DFT results

At the evGW0 level, triclinic Mg2B2O5 shows a theoretical band gap of 9.20 eV. At the r²SCAN level, trigonal Ba6Zn5Al2Si7 in P3m1 shows a theoretical band gap of 0.00 eV.